{"compound": "bare TiN(100)", "system": "tricarbonyl(2,3-dimethylbutadiene)ruthenium adsorbed on a full inhibitor layer of aniline (bound by aniline → C6H6N* + ½ H2; 4.5 per nm²), less one molecule per cell,, 1.78 nm² cell", "method": "r²SCAN+rVV10", "remark": "not checked against measurements", "molecular adsorption energy (negative if bound) [eV]": -0.55}
{"compound": "methylated amorphous SiO₂ with 2.8 × 10¹⁴ Si-CH₃/cm² and 1.4 × 10¹⁴ OH/cm² (SiOCH model)", "system": "Mo(CO)6 adsorbed, 1.45 nm² cell", "method": "ωB97M-V//r²SCAN+rVV10", "remark": "not checked against measurements; one patch of a glass that a learned potential made; the slab may have a lower form", "molecular adsorption energy (negative if bound) [eV]": -0.63}
{"compound": "bare W(110) slab", "system": "(cyclopentadienyl)tris(dimethylamido)hafnium adsorbed on a full inhibitor layer of bis(dimethylamino)dimethylsilane (bound by SiMe2(NMe2)2 → SiC4H12N* + C2H6N*; 1.3 per nm²), less one molecule per cell,, 1.48 nm² cell", "method": "optB88-vdW//r²SCAN+rVV10", "remark": "not checked against measurements", "molecular adsorption energy (negative if bound) [eV]": -1.78}
{"compound": "a-HfO₂ (6.7 OH/nm²)", "system": "tetrakis(dimethylamido)hafnium adsorbed on a full inhibitor layer of (diethylamino)trimethylsilane (bound by SiMe3(NEt2) + H* → SiC3H9* + C4H11N; 2.5 per nm²), 1.19 nm² cell", "method": "optB88-vdW//r²SCAN+rVV10", "remark": "not checked against measurements; one patch of a glass that a learned potential made", "molecular adsorption energy (negative if bound) [eV]": -1.15}